baddeleyite (zirconium oxide), Ga–F complex (Ga_Zr–F_O), charge -2, on the O site with 3 Zr at 2.05 to 2.16 Å, atom: F with 2 Zr at 2.07 to 2.21 Å, 1 Ga at 2.34 Å and 1 O at 2.46 Å, part of the defect | PBEsol ΔSCF on r²SCAN geometries (remark: such values missed their lab check, which had only other elements) | core-level F 1s binding-energy shift (relative to F on O's site at charge +1) -1.35 eV